DFT results

Calculations on MoSnO4 (P213) with r²SCAN yield a frequency of the lowest Γ-point optical mode (negative values denote imaginary frequencies) of 52.46 cm^-1. With MACE-MPA-0 (machine-learned potential), we obtain for AgAlTe2O8 (C2/m) a frequency of the lowest Γ-point optical mode (negative values denote imaginary frequencies) of 41.32 cm^-1. Calculations on CaLaNO (R3m) with r²SCAN yield a frequency of the lowest Γ-point optical mode (negative values denote imaginary frequencies) of 118.3 cm^-1, a lattice thermal conductivity (κxx + κyy + κzz)/3 at 300 K of 5.030 W/m·K, a phonon thermal conductivity along the c-axis at 300 K of 3.830 W/m·K and a mean κ_lat of the monoisotopic crystal at T = 300 K of 5.042 W/m·K. Calculations on La3AlS6 (P3m1) with PET-OMAD-S+D3(BJ) (machine-learned potential) yield a frequency of the lowest Γ-point optical mode (negative values denote imaginary frequencies) of 48.99 cm^-1. Calculations on Nb₂Pd₃ (Immm, No. 71) with MACE-MPA-0 (machine-learned potential) yield a frequency of the lowest Γ-point optical mode (negative values denote imaginary frequencies) of 69.40 cm^-1. Calculations on Zr₂Ir₃Cd₂ (R3̄m, No. 166) (-2.4% uniaxial strain along [1-100]) with GGA-PBEsol yield a frequency of the lowest Γ-point optical mode (negative values denote imaginary frequencies) of 70.76 cm^-1. Calculations on Ga₅As₂Sb₃ (R3̄m, No. 166) with MACE-MPA-0 (machine-learned potential) yield a frequency of the lowest Γ-point optical mode (negative values denote imaginary frequencies) of 39.02 cm^-1. Calculations on silver thiophosphate (Pmn2₁, No. 31) (+1.5% biaxial strain in the (001) plane) with HSE yield a frequency of the lowest Γ-point optical mode (negative values denote imaginary frequencies) of 27.27 cm^-1. With PET-OMat-S (machine-learned potential), we obtain for Mo₂PtCo (Pmm2, No. 25) a frequency of the lowest Γ-point optical mode (negative values denote imaginary frequencies) of 107.3 cm^-1. Calculations on RbKCd2As2 (P4mm) with GGA-PBEsol yield a frequency of the lowest Γ-point optical mode (negative values denote imaginary frequencies) of 59.04 cm^-1, a lattice thermal conductivity (κxx + κyy + κzz)/3 at 300 K of 1.676 W/m·K, a phonon thermal conductivity κph in the plane normal to c at 300 K of 2.123 W/m·K, a phonon thermal conductivity along the c-axis at 300 K of 0.781 W/m·K and a mean κ_lat of the monoisotopic crystal at T = 300 K of 1.682 W/m·K. Calculations on CaScCu₂Ge₂ (P3̄m1, No. 164) with HSE12 yield a frequency of the lowest Γ-point optical mode (negative values denote imaginary frequencies) of 48.13 cm^-1. Calculations on Ta₂HfSi₃C₆ (P3m1, No. 156) with r²SCAN yield a frequency of the lowest Γ-point optical mode (negative values denote imaginary frequencies) of 37.67 cm^-1. With MACE-MPA-0 (machine-learned potential), we obtain for SrMg₃La₂ (P4/mmm, No. 123) a frequency of the lowest Γ-point optical mode (negative values denote imaginary frequencies) of 60.33 cm^-1. With r²SCAN, we obtain for CdBe₄S₂Se₃ (Imm2, No. 44) (+3% uniaxial strain along [010], other dimensions held) a frequency of the lowest Γ-point optical mode (negative values denote imaginary frequencies) of 51.97 cm^-1, an average high-frequency dielectric constant of 5.585 and a zero-frequency electronic refractive index (directional average) of 2.363. With LDA, we obtain for strontium telluride (P6₃/mmc, No. 194) a frequency of the lowest Γ-point optical mode (negative values denote imaginary frequencies) of 83.90 cm^-1. Calculations on Sn₄S₂Se₅Te (P3m1, No. 156) with r2SCAN+rVV10 yield a frequency of the lowest Γ-point optical mode (negative values denote imaginary frequencies) of 14.73 cm^-1.